ZrMoN2 in P-6m2 was studied in DFT (LDA), where its mean density of states in a window of roughly ±0.4 eV centred on EF equals 0.463 states/eV per atom.
Within DFT (PBE), a Ti-for-In substitution (Ti_In) (site 4 of 4) in ordered In0.8Al0.2P in Cm (sublattice concentration 1/12) is found to have a lattice parameter a of 7.155 Å, a b-axis length of 4.132 Å, a c-axis lattice parameter of 17.07 Å, a mean distance between the dopant and its 4 nearest neighbours of 2.432 Å and a volumetric strain based on volume per atom of -1.008 %.
Within DFT (LDA), SnPtS4 in Imma (remark: doubtful: it includes the strain energy of another functional's geometry) is found to have a formation energy of -0.53 eV per atom.
Within PET-MAD-S 1.6 (machine-learned potential), a (100)-oriented surface of monoclinic tungsten diphosphide (3.7 Å thick layer) is found to have a surface energy per unit area of 1.49 J/m².
Within SevenNet-0 (machine-learned potential), a sheet of ordered Hf0.5Zr0.25Ti0.25S2 is found to have a mixing energy relative to isostructural Hf3TiS8 and Zr3TiS8 sheets of 0.483 meV atom⁻¹.
A N-for-O substitution (N_O) in zirconia in P42/nmc (sublattice concentration 1/16) was studied in DFT (PBEsol) (remark: doubtful: the cells may differ in a second way, such as a distortion that only some of them made, so their differences needn't come from the stated change), where its c-axis lattice parameter equals 5.170 Å and its volumetric strain based on volume per atom equals 2.075 %.
Within DFT (PBEsol), a Pb-for-Sc substitution (Pb_Sc) in AuScO2 in R-3m (sublattice concentration 1/7) is found to have a substitution energy E_sub of 7.46 eV.
Within SCAN, the (101) surface of TlSe in I4/mcm (10.3 Å film) (remark: doubtful: the cells may differ in a second way, such as a distortion that only some of them made, so their differences needn't come from the stated change) is found to have an electron affinity (EA) of 4.47 eV.